DFT results

N-doped tetragonal (P42/nmc) ZrO2 with N on 3.12% of anion sites and charge-compensating O vacancies on 1.56% of O sites, sharing the in-plane lattice of the polar phase's (001) film at -2% biaxial strain, in the orientation where its own energy is lowest, Zr32O61N2 computational cell by DFT (r2SCAN) (remark: the same calculation in r2SCAN+rVV10 missed its lab check) => energy relative to the polar Pca21 film 6.6 meV per formula unit
A-lanthana, nearest-neighbor Ge(La)–Y(La) pair, charge 0, spin 1/2, about Cs symmetry, nucleus: O with 1 Ge at 1.93 Å and 3 La at 2.51 to 2.53 Å, 1.93 Å from the atom with the most spin, mean of 2 alike by r²SCAN on HSE06 geometries (remark: this charge is never the stable one) => quadrupole coupling eQVzz/h of ¹⁷O -4.54 MHz, net spin on the atom (in its Voronoi cell) 0.136 electrons
Al migration along the Σ9 (221)[1-10] symmetrical tilt grain boundary in fcc Cu by DFT-PBEsol (remark: the same calculation in r2SCAN missed its lab check) => migration barrier of the pair of substitutional Al and a vacancy on Cu sites (along [1-10]) 0.58 eV, migration barrier of the pair of substitutional Al and a vacancy on Cu sites (along [11-4]) 0.58 eV, migration barrier of the Al interstitial or interstitialcy (along [1-10]) 0.36 eV, migration barrier of the Al interstitial or interstitialcy (along [11-4]) 0.57 eV
amorphous 1:2:1 indium-gallium-zinc oxide, O atom (neighbours Ga at 1.87 Å (which has 5 O), Zn at 1.91 Å (5 O), In at 2.15 Å (4 O); 2.62 Å from the defect) at an O vacancy holding one H (charge 0; as H on metal; the missing O was bonded to 2 In and 1 Ga; nearest metals Ga at 2.0 Å, In at 2.1 Å, In at 2.2 Å, In at 3.2 Å and Zn at 3.3 Å) by LAK on r²SCAN geometries (remark: not checked against measurements; a learned potential made the glass; it may ionize in a larger cell; this form is never the stable one in HSE06) => isotropic ¹⁷O hyperfine coupling -24.8 MHz, principal ¹⁷O hyperfine value (smallest in size) -20.1 MHz, principal ¹⁷O hyperfine value (middle in size) -20.3 MHz, principal ¹⁷O hyperfine value (largest in size) -34.1 MHz
self-trapped holes (a peroxide at charge +2) in amorphous Ga-Zn oxide (Ga:Zn = 1:2), VBM-site average, E_F = E_CBM, vs. defect-free film by HSE06 (relaxed in HSE06) (remark: a learned potential made the glass; not checked against measurements, and a related check on crystals missed) => formation energy (charge +2) 4.33 eV, formation energy (charge +1) 2.41 eV
reaction Ru(dmbd)(CO)3* → Ru(CO)3* + dmbd* on Ru(10-15) precovered with 11.8 H per nm², 1.69 nm² cell, dmbd: 2,3-dimethylbutadiene by optB88-vdW//rev-vdW-DF2 (remark: the same calculation in rev-vdW-DF2 missed its lab check on clean surfaces' barriers; DFT didn't follow the whole path) => energy of the transition state relative to the gas-phase reactant -1.73 eV
In substituting for Al at the (211) twin boundary in θ-CuAl2, solute coverage of one atom per 0.74 nm² by DFT (r2SCAN) (remark: not checked against measurements) => Rice-Wang change in the work of separation per solute atom (negative if embrittling) (solute at its most stable site on either fracture surface) -0.63 eV, change in the work of separation per area (solute at its most stable site on either fracture surface) -0.14 J/m², free-surface segregation energy from a substitutional site in bulk CuAl2 (negative if bound) (solute at its most stable site on either fracture surface) -0.84 eV
splitting of Si(OH)3–CH3 (a cluster mimicking low-k organosilica) at the Si–C bond by OH⁻ under aqueous conditions, A-type (associative) path, +1 explicit H2O, 1 M etchant by r²SCAN-D4/SMD//B3LYP-D4 (remark: this method missed its lab check; with so few waters the separated reactants lie too high, so the etchant seems too reactive) => Gibbs energy of the reactant complex relative to the separated reactants (25 °C) -20.3 kJ/mol, Gibbs energy of the first transition state relative to the separated reactants (Si-O forms and H transfer, 25 °C) 29.6 kJ/mol, Gibbs energy of the intermediate relative to the separated reactants (adduct, 25 °C) 11.7 kJ/mol, Gibbs energy of the second transition state relative to the separated reactants (Si-C breaks and 2 H transfers, 25 °C) 92.3 kJ/mol, Gibbs energy of the product complex relative to the separated reactants (25 °C) -118.2 kJ/mol
reaction Ir(EtCp)(chd)* → Ir(cyclo[CH2CHCHCHCHCH])(EtCp)* + H* on Ir(111) precovered with 3.7 NH per nm², 1.61 nm² cell, chd: 1,3-cyclohexadiene by r²SCAN+rVV10//rev-vdW-DF2 (remark: the same calculation in rev-vdW-DF2 missed its lab check on clean surfaces' barriers; the layer has a lower arrangement that the search missed; the search may have missed a lower arrangement of the layer) => activation barrier from the adsorbed reactant 0.93 eV
otherwise H-covered Si(001)-2×1, with its top layer of Ge, band of the rock of SiH2 bonded to two Ge (one mode per cell) at the reacting site before the step SiH2* → Si* + H2(g) (bridging the two atoms of one dimer (Ge and Ge)), computational cell 2.4 nm² in area by r²SCAN+rVV10 => harmonic wavenumber 414 cm-1, harmonic wavenumber with D in place of H 325 cm-1
amorphous In-Ga-Zn oxide (In:Ga:Zn = 2:1:1), Zn atom (bonded to 4 O; 3.43 Å from the defect) at an O vacancy holding one H (charge -1; as H on metal; the missing O was bonded to 1 In, 1 Ga and 1 Zn; nearest metals Zn at 1.5 Å, Ga at 1.8 Å, In at 2.0 Å, Ga at 2.7 Å and Zn at 3.5 Å) by DFT (r2SCAN) (remark: not checked against measurements; a learned potential made the glass; the structure isn't a minimum in HSE06; it may ionize in a larger cell; metals trap two of the electrons, and in HSE06 such forms are almost never as stable as charge +1; without the cell's charged background, about 0.2 eV higher per unit of positive charge; with the core hole its sign may differ) => initial-state Zn 1s binding-energy shift (relative to its element's mean in the defect-free film) 0.13 eV, initial-state Zn 1s binding-energy shift (relative to the same atom without the defect) 0.03 eV
polar orthorhombic (Pca21) Hf0.5Zr0.5O2 with Eu on 6.25% of the cation sites and compensating vacancies on 1.56% of the O sites, stress-free, one quasi-random Hf15Zr15Eu2O63 cell, lowest unconstrained path found for polarization reversal in 32 formula units by HSE06 on r²SCAN+rVV10 geometries (remark: not checked against measurements) => switching barrier 39.1 meV per formula unit
rhombohedral molybdenum disulphide, Sr(Mo), μ_i = μ_i(pure element) for every species by rev-vdW-DF2 with HSE06 band edges (remark: not checked against measurements) => formation energy with Fermi level in mid gap 3.76 eV, most stable charge with Fermi level in mid gap -2 e
3C-SiC crystal (F-43m) with 1.5×10²¹ zinc atoms per cubic centimeter incorporated on 3.12% of its carbon sites, neutral dopants on a regular lattice, r2SCAN cell of the dopant-free crystal, SOC off by HSE06 on r²SCAN geometries (remark: not checked against measurements) => calculated band gap of the undoped host 2.223 eV
reactant complex of the gas-phase reaction Si(CH3)2(N(CH3)2)2 + Si(OH)3(Si(OH)3) → Si(CH3)2(N(CH3)2)(Si(OH)3) + Si(OH)3(N(CH3)2), singlet; second reactant: a molecular model of an oxygen vacancy, which is an Si-Si bond; surface modeled: silica by ωB97X-D3(BJ) => Si-N distance (bond that the reaction breaks) 1.75 Å, Si-N Mayer bond order (bond that the reaction breaks) 0.96, Si-Si distance (bond that the reaction breaks) 2.33 Å, Si-Si Mayer bond order (bond that the reaction breaks) 0.89, Si-Si distance (bond that the reaction forms) 4.38 Å, Si-Si Mayer bond order (bond that the reaction forms) 0.00
gas-phase dissociation SbMe2(OSiMe3) → SbMe(OSiMe3) + CH3 by PBE0-D3(BJ)//ωB97X-D3(BJ) (remark: not checked against measurements) => bond dissociation energy at 0 K 2.48 eV
Hf_Pd substitutional defect in amorphous Pd80Si20, average over sites by PBEsol on r²SCAN geometries (remark: not checked against measurements; a learned potential made the glass) => substitution energy (against bulk Hf and bulk Pd) -1.54 eV
titanium mononitride (TiN) (Fm-3m, #225), iridium diffusion via vacancies, substituting for Ti, as a complex with a vacant Ti site by RPBE on r²SCAN geometries (remark: not checked against measurements) => solute-vacancy binding energy (positive if they attract) 0.39 eV
near-interfacial V_O in an amorphous La2O3/SiO2 bilayer, both layers amorphous, 2-coordinated site (all Si) in amorphous SiO2, 3.3 Å away from interface 2 by TASK (remark: one site in one model; a nearby site is lower; a lower state of another sort isn't counted; the same calculation in HSE06 missed its lab check) => effective correlation energy U (charge +1) -1.10 eV
amorphous 2:1:3 indium-gallium-zinc oxide, O vacancy (charge +2) by DFT (r2SCAN) (remark: not checked against measurements; a learned potential made the glass; without the cell's charged background, about 0.2 eV higher per unit of positive charge; with the core hole its sign may differ; some sites include a lasting rearrangement of the glass) => initial-state O 1s binding-energy shift (averaged over the O within 4 Å of the defect, relative to the same atoms without it, mean over 30 sites) 0.18 eV, initial-state O 1s binding-energy shift (averaged over the O within 4 Å of the defect, relative to the same atoms without it, lowest of 30 sites) -0.25 eV, initial-state O 1s binding-energy shift (averaged over the O within 4 Å of the defect, relative to the same atoms without it, highest of 30 sites) 0.43 eV
P-4m2 Si3Ge with 2.5×10²⁰ N atoms/cm³ occupying 2.08% of the Ge positions, ordered alloy, periodic array of neutral dopants, at the undoped r2SCAN lattice, site symmetry m by DFT (r2SCAN) (remark: not checked against measurements; another form is close in energy, and other methods may prefer it) => mean nearest-neighbor distance of N 2.171 Å, shortest nearest-neighbor distance of N 1.846 Å, longest nearest-neighbor distance of N 3.146 Å, displacement of N from the lattice site 0.59 Å, magnetic moment per dopant 1 μB, mean nearest-neighbor distance of the replaced atom in the undoped host 2.396 Å
a-In-Zn-O (cation ratio In:Zn = 1:5), Zn atom (bonded to 4 O; to 5 O without the defect; 3.19 Å from the defect) at interstitial H (charge -1; as a hydroxyl; nearest metals Zn at 2.4 Å, Zn at 2.4 Å, Zn at 2.5 Å, Zn at 2.6 Å and Zn at 2.6 Å) by LAK on r²SCAN geometries (remark: such values missed their lab check; a learned potential made the glass; it may ionize in a larger cell; metals trap two of the electrons, and in HSE06 such forms are almost never as stable as charge +1; includes a lasting rearrangement of the glass) => quadrupole coupling C_Q of ⁶⁷Zn -18.0 MHz
fluorinated α-Al2O3(1-102), with 8.2 terminal F and 8.2 bridging F per nm² by HSE06//r²SCAN+rVV10 (remark: the surface is metastable, as it has a lower form; a thin slab's edges, which may be those of its other face) => valence band maximum relative to the vacuum level -12.44 eV, conduction band minimum relative to the vacuum level -4.86 eV
nickel segregated at the Mo(110)∥N-terminated wz-AlN(000-1) coincidence interface, solute coverage 1 atom per 0.84 nm², 6:5 coincidence cell, 19.5° rotation, AlN strained 1.4% and -0.6% by DFT-PBEsol (remark: the same calculation in r2SCAN missed its lab check; an idealized interface, with no sites tried inside the AlN) => Rice-Wang change in the work of separation per solute atom (negative if embrittling) (solute on the Mo fracture surface) 0.16 eV
O2 as a molecular interstitial in a low-density model of amorphous InGaZnO4 at 4.75 g/cm³, Fermi energy at the conduction band edge, relative to gaseous O2 by hybrid DFT (HSE06) (remark: a learned potential made the glass; not checked against measurements, and a related check on crystals missed; without dispersion) => standard deviation over sites beside voids of the formation energy (charge 0) 0.01 eV, standard deviation over sites beside voids of the formation energy (charge -1) 0.26 eV, standard deviation over sites beside voids of the formation energy (charge -2) 0.36 eV
Al(CH2CHCH2)(C2H5)2* on Al-terminated Ni2Al3(10-11) by r²SCAN+rVV10//rev-vdW-DF2 (remark: the same calculation in rev-vdW-DF2 missed its lab check on binding energies) => harmonic free energy of adsorption at 10 Pa (200 °C) -1.03 eV, harmonic free energy of adsorption at 10 Pa (300 °C) -0.73 eV, harmonic free energy of adsorption at 10 Pa (400 °C) -0.42 eV
second transition state in the aqueous cleavage of the Ti-N bond of TiF3-NH2 (a cluster model of the oxidised surface of a nitride of Ti) by HO2⁻ (keeping its O-O bond), 3 further explicit waters, etchant at 1 mol/L, a path on which the metal first binds the new group; at this point: Ti-N breaks by ωB97M-V/SMD//B3LYP-D4 => Ti-N Wiberg bond order (bond to the leaving group) 0.15, intrinsic atomic orbital charge on the central Ti 1.46 e, intrinsic atomic orbital charge on the leaving N -0.85 e
monoclinic ZrO2 (P21/c), Mg on Zr's site next to Nb on Zr's site, charge -2, spin 1/2, about C1 symmetry, nucleus: Zr with 7 O at 2.06 to 2.28 Å, 3.44 Å from the atom with the most spin by hybrid DFT (HSE06) (remark: not checked against measurements) => quadrupole coupling eQVzz/h of ⁹¹Zr -23.4 MHz, field-gradient asymmetry η 0.13
ordered Ga0.875Al0.125As (F-43m, #216), Sn(As), site 16e of an ordered alloy, 4 Ga neighbours, ⟨d⟩ = 2.46 Å, all Δμ = 0 (elemental references) by rev-vdW-DF2 with HSE06 band edges (remark: not checked against measurements) => formation energy with Fermi level in mid gap 1.58 eV, most stable charge with Fermi level in mid gap -1 e
monoclinic hafnia (P21/c, #14), nearest-neighbor Lu(Hf)–Ta(Hf) pair, -1 charge state, S = 1/2, symmetry close to C1 by DD-PBE0 on HSE06 geometries => net spin on all the Hf atoms 0.07 electrons, net spin on all the Lu atoms 0.00 electrons, net spin on all the O atoms 0.25 electrons, net spin on all the Ta atoms 0.67 electrons
diffusion of the Co vacancy along the coincidence interface of B20 CoSi(001) with Ti(0001), matched at 6:15 surface cells, rotated by 0°, Ti strained by 3.4% and -0.5% by DFT-PBEsol (remark: the same calculation in r2SCAN missed its lab check; an idealized interface; metastable, as the host can rebuild around the defect; not relaxed in its magnetic state; the interface was relaxed in a higher electronic state) => migration barrier (along [100]) 2.61 eV, migration barrier (along [010]) 2.92 eV
non-crystalline SiO2 with free OH at an areal density of 1.4 nm⁻², etch step (*O)3SiF + H2O(g) → (*O)2SiF(OH) + *OH (H2O breaking the Si-O back bond), Si site with initial bond lengths Si-F 1.58 Å and Si-O 1.63, 1.63, 1.65 Å, breaking the 1.65 Å bond, 1.45 nm² cell by RPBE//r²SCAN+rVV10 (remark: not checked against measurements; one patch of a glass that a learned potential made; one site of one small amorphous model; the surface is metastable, as it has a lower form) => adsorption energy before reaction (negative if bound) -0.29 eV, reaction energy (from the separated reactants to the product) -1.20 eV